MnPSeS2, two-dimensional crystal by DFT (PBEsol) (remark: not the ground state; doubtful: the cell and its end members may not have kept one structure) → alloy formation energy referenced to the corresponding MnPSe3 and MnPS3 sheets 4.768 meV per atom